DFT results

With r²SCAN, we obtain for K2TaNbO6 in Imm2 a mixing enthalpy with respect to Amm2 KNbO3 and Amm2 KTaO3 of 3.127 meV per atom.